Computed values

crystal; symmetry; case; theory; remark; result
β-Si₃N₄; P6₃/m, no. 176; P replacing Si next to Ti replacing Si, charge +1, atom: P with 4 N at 1.62 to 1.67 Å, part of the defect; r2SCAN; -; net Bader charge on P in the ground state 3.47 e
a bilayer of GaSe-type GaInTe2 (Te-Ga-In-Te from the bottom) in AbbA CbbC stacking; -; sites lettered from the bottom, anions in capitals; LDA; not checked against measurements; "VB edge position relative to E_vac on the upper side -5.152 eV; energy of the conduction band bottom with the top-side vacuum level set to zero -4.374 eV"
single Mn adatom on single-layer WSe₂ with its in-plane lattice constant expanded by 1.5% in both directions; -; -; transition-state theory on HSE06//r2SCAN+rVV10 with r2SCAN+rVV10's prefactor; "the same calculation in r2SCAN+rVV10 missed its lab check on barriers; only a scale, as the barrier is under 3 kT"; "Γ_hop per path in the easiest direction at 25 °C 6.3e+12 s⁻¹; Γ_hop per path in the easiest direction at 100 °C 6.3e+12 s⁻¹; Γ_hop per path in the easiest direction at 250 °C 6.4e+12 s⁻¹; Γ_hop per path in the easiest direction at 400 °C 6.4e+12 s⁻¹"
diamond cubic Si; -; Bi substitutional next to interstitial Si, overall spin moment 0 μB when the defect charge is +1, 1 μB when it is 0, metastable arrangement when it is +1; HISS; "it has rearranged away from the named sites; such values missed their lab check"; "Franck–Condon relaxation energy in charge state +1 after a vertical transition from charge state 0 0.04 eV; mean number of phonons emitted (Huang–Rhys factor) on relaxing in charge state +1 from the charge 0 geometry 3.3; effective harmonic phonon energy of the q = +1 potential energy curve in the +1/0 configuration coordinate diagram 12 meV; Franck–Condon relaxation energy in charge state 0 after a vertical transition from charge state +1 0.04 eV; mean number of phonons emitted (Huang–Rhys factor) on relaxing in charge state 0 from the charge +1 geometry 3.4; effective harmonic phonon energy of the q = 0 potential energy curve in the +1/0 configuration coordinate diagram 13 meV"
the aqueous cleavage of the Ga-P bond of Ga(OH)2(H2O)-PH2 (a cluster model of GaP) by H3PO4; -; 4 further explicit waters, etchant at 1 mol/L, a path on which the metal first binds the new group; ωB97M-V/SMD//B3LYP-D4; "this method missed its lab check; the metal has fewer neighbors than in many solids, so may react far more easily than its film; the metal may hold too few waters; ωB97M-V's barriers on metals are below measured ones"; "gas-phase electronic contribution to ΔG‡ at 25 °C 102.3 kJ mol⁻¹; continuum solvation correction ΔΔG_solv to the free-energy barrier at 25 °C -31.9 kJ mol⁻¹; ZPE part of the Gibbs barrier (25 °C) -7.8 kJ mol⁻¹; thermal enthalpy term ΔH‡_therm of the Gibbs energy of activation at 25 °C -1.6 kJ mol⁻¹; entropy correction (-TΔS) to the Gibbs activation energy at 25 °C 5.0 kJ mol⁻¹"
cubic AlOs; Pm3̄m, no. 221; Br at an interstitial site, HBr and H₂ partial pressures of 1 bar each, compound formation neglected; r2SCAN+rVV10 on rescaled r2SCAN geometries; "not checked against measurements; the small cell strains the interstitial, raising its energy"; "log10 of the bromine solubility (atoms per host atom) at 100 °C -123.3; log10 of the bromine solubility (atoms per host atom) at 400 °C -70.8; log10 of the bromine solubility (atoms per host atom) at 800 °C -46.4"
amorphous In-Ga mixed oxide with a molar In-to-Ga ratio of 2:1; -; "Ga atom (bonded to 5 O; 3.12 Å from the defect) at an O vacancy holding one H (charge -1; as H on metal; the missing O was bonded to 1 In and 2 Ga; nearest metals Ga at 1.7 Å, Ga at 1.9 Å, In at 1.9 Å, In at 3.2 Å and In at 3.3 Å)"; r2SCAN; "such values missed their lab check; a learned potential made the glass; it may ionize in a larger cell; metals trap two of the electrons, and in HSE06 such forms are almost never as stable as charge +1"; "quadrupole interaction constant C_Q of the ⁷¹Ga nucleus 10.9 MHz; asymmetry parameter η of the electric field gradient tensor 0.77"
splitting of surface-bound Si₂H₆ into 2 surface-bound SiH₃ fragments on rhodium(211) with a pre-existing chlorine coverage of 5.6 atoms per nm²; -; lateral cell area: 1.07 nm²; harmonic transition-state theory on RPBE//rev-vdW-DF2; "the path may rise further; any barrier to entering the layer is left out; only an estimate, as no saddle converged"; decadic logarithm of the reactive sticking coefficient at 300 °C in the absence of blocking by the layer -10.4
adsorbate-free hexagonal-phase La₂O₃(0001); -; ordered monolayer of the amine C6H7N (R-NH2 → RNH2*, R = phenyl), Γ = 2.99 molecules nm⁻², 2/cell; BEEF-vdW on rev-vdW-DF2 geometries; not checked against measurements; energy change per molecule on reaction of the gas with the uncoated surface (negative if energy is released) -0.76 eV
rhodium interstitial in amorphous Si₂N₂O; -; +1 charge state, Fermi level at the middle of the gap, averaged over supercells using the most stable site in each; DD-PBE0 on r2SCAN geometries; "not checked against measurements; a learned potential made the glass; the guest binds to a flaw of the glass in some cells"; E_sol vs. isolated Rh atom -1.88 eV
the reaction Sc(acac)3* → Sc(acac)2* + acac* on Al/Sc-terminated Al3Sc(111) precovered with 10.3 Sc per nm²; -; 2.03 nm² cell, acac: acetylacetonate; optB88-vdW//rev-vdW-DF2; "the same calculation in rev-vdW-DF2 missed its lab check on clean surfaces' barriers; the surface itself rearranges; it may split as it lands; the saddle has no imaginary mode on a rigid slab"; reaction barrier measured from the adsorbed reactant 0.40 eV
monoclinic HfO₂; P2₁/c, no. 14; Sr replacing Hf next to W replacing Hf, charge -2, spin 1, about C1 symmetry, nucleus: Hf with 7 O at 2.06 to 2.26 Å, 3.4 Å from the atom with the most spin; DD-PBE0 on HSE06 geometries; "hardly checked against measurements for such a metal; the isotropic part lacks core polarization"; "¹⁷⁷Hf Fermi contact hyperfine interaction 6.47 MHz; ¹⁷⁷Hf dipolar HFC A_dip (A∥ = A_iso + 2A_dip) -0.20 MHz"
cubic Au; Fm3̄m, no. 225; F at a vacancy trap site, relative to the vacancy-free host, F adjacent to 12 Au, HF as F source and H₂ as by-product; PBEsol on rescaled r2SCAN geometries; not checked against measurements; E_sol (no ZPE) 2.15 eV
the transition state of the gas-phase protolysis AlH(CH3)2 + PH3 → Al(CH3)2(PH2) + H2; -; singlet path; ωB97X-D3(BJ); -; "imaginary frequency ν‡ (absolute value) 1150 1/cm; Al–H distance for the extra bond between the two reactants 1.74 Å; Mayer bond order of the extra aluminum–hydrogen bond connecting the two reactant fragments 0.26; overall charge on the first reactant's atoms by Hirshfeld (stockholder) partitioning 0.00 e"
an interstitial O2 molecule in amorphous InGaZnO4; -; mean over sites beside voids; HSE06; "a learned potential made the glass; not checked against measurements; it may sooner change its charge at most sites; a lower hop is often missed; one hop doesn't show how mobile it is; the sites that gave a value needn't be typical"; lowest single-jump migration energy Em of O₂ (charge 0) 1.91 eV
W; Im-3m; Ta on W's site next to a vacancy of W, in the lowest form on its migration path; RPBE; the same calculation in PBEsol missed its lab check; "lowest principal value of the force dipole tensor (positive when it dilates the crystal) -6.6 eV; intermediate principal elastic dipole component (sign convention: positive = expansive) -6.6 eV; maximum eigenvalue of the elastic dipole tensor Pij (positive = expansive) -6.4 eV"
tetragonal (P42/nmc) phase of Hf₀.₇₅Zr₀.₂₅O₂ doped with Gd on 6.25% of cation sites, with 1.56% of the O sites vacant for charge compensation; -; stress-free, Hf₂₃Zr₇Gd₂O₆₃ SQS supercell, one configuration; PBEsol; the same calculation in r2SCAN+rVV10 missed its lab check; total energy relative to the ferroelectric orthorhombic phase (Pca21) 27.7 meV per formula unit
alpha-quartz SiO₂; -; Au replacing Si, most stable configuration of each charge state; HSE06; "the supercell may bias an open shell's anisotropy; depends on the cell's size; not checked against measurements"; "Fermi level above EV at which the stable charge state changes between 0 and -1, for a hydrostatic volume change of -1.5% 2.165 eV; Fermi level above EV at which the stable charge state changes between 0 and -1, for a hydrostatic volume change of +1.5% 2.093 eV; (0/-1) charge transition level above the VBM at +2% biaxial strain in the (001) plane 2.057 eV; CTL (0/-1) from the valence band edge at -1% strain, [100] uniaxial loading, most favourable orientation 2.136 eV; CTL (0/-1) from the valence band edge at +1% strain, [100] uniaxial loading, most favourable orientation 2.090 eV"
interstitial Ir in a-SiOₓ with stoichiometry parameter x = 1.5; -; ensemble mean over amorphous models, lowest-energy site in each; r2SCAN+rVV10 on r2SCAN geometries; "not checked against measurements; the glass is a bond-switching model"; "ε(1+/0) − Ev 0.93 eV; acceptor ionization energy (0/1-) 1.66 eV"
sapphire (Al₂O₃); -; Ga replacing Al next to an O vacancy, charge -1, spin 1/2, about C1 symmetry, nucleus: O with 3 Al at 1.82 to 1.91 Å and 1 Ga at 2.18 Å, 2.18 Å from the atom with the most spin; HSE06; -; "a_iso(¹⁷O) -40.6 MHz; ¹⁷O anisotropic hfi parameter (A∥ − a)/2 -3.54 MHz; electric quadrupole interaction constant eQV_zz/h of O-17 1.86 MHz; ηQ 0.26; net spin within the atom's Voronoi cell 0.027 electrons; site-projected net spin of s character (PAW sphere) 0.004 electrons"
wurtzite GaN; -; Fe replacing Ga next to interstitial N, charge 0, spin 2, about Cs symmetry, nucleus: Ga with 4 N at 1.93 to 1.96 Å, 3.18 Å from the atom with the most spin, mean of 2 alike; r2SCAN on HSE06 geometries; -; "⁶⁹Ga quadrupole coupling constant -4.46 MHz; net spin within the atom's Voronoi cell 0.007 electrons"
aqueous-phase hydrolysis of the Si-O linkage by H₃O⁺ in the Si(OSiH₃)(OH)₂-OSiH₃ cluster representing SiO₂; -; associative attack at 1 molar etchant, with 6 more water molecules included explicitly; ωB97M-V/C-PCM//B3LYP-D4; "this method missed its lab check; probably too high, as the hydronium must stay beside the bond"; "maximum Gibbs energy rise from the reactants or any minimum to a later transition state at 25 °C 88.7 kJ mol⁻¹; common logarithm of the transition-state theory (TST) rate per bond per second in 1 molar etchant at 25 °C -2.8"
cubic BN; F4̄3m, no. 216; Mg replacing B next to Mg replacing B, charge 0, spin 1, about C2v symmetry, nucleus: B with 4 N at 1.47 to 1.59 Å, 1.47 Å from the atom with the most spin, mean of 2 alike; PBEsol on HSE06 geometries; "probably depends on the cell's size; a mean over unlike nuclei or directions; the sign means little, as η is near 1"; ¹¹B quadrupolar coupling constant CQ 0.51 MHz
the reactant complex of the gas-phase protolysis YCp3 + HCOOH → Y(HCOO)Cp2 + CpH; -; singlet; PBE0-D3(BJ)//ωB97X-D3(BJ); not checked against measurements; enthalpy minus the summed enthalpies of the isolated reactants, all at 298 K -55.4 kJ mol⁻¹